With HSE12s, we obtain for orthorhombic NbTa₂AsN₂ (Amm2) a bulk modulus B_0 of 288 GPa. With GGA-PBEsol, we obtain for trigonal In₂Ni₂Ge (P3̄m1) a bulk modulus B_0 of 117 GPa.